Simulation summary

[r²SCAN] cubic metallic silver (Fm-3m), under (110)[001] shear, all other stress components relaxed: distance between the Ag-Ag neighbours that the load stretches most (at 0% shear strain) = 2.903 Å, distance between the Ag-Ag neighbours that the load stretches most (at 1.4% shear strain) = 2.918 Å, distance between the Ag-Ag neighbours that the load stretches most (at 3.5% shear strain) = 2.942 Å, distance between the Ag-Ag neighbours that the load stretches most (at 7% shear strain) = 2.984 Å, distance between the Ag-Ag neighbours that the load stretches most (at 10.5% shear strain) = 3.031 Å, distance between the Ag-Ag neighbours that the load stretches most (at 14% shear strain) = 3.082 Å